Li grain-boundary diffusion in fcc Rh along the Σ5 (310)[001] symmetric tilt boundary by RPBE (remark: the same calculation in r2SCAN missed its lab check) → energy penalty for substitutional occupancy by Li relative to its most stable state there 0.00 eV, relative energy of the substitutional Li–vacancy pair on Rh sites, referenced to the most stable Li state there 1.14 eV, E(Li interstitial or interstitialcy) − E(most stable Li state there) 0.41 eV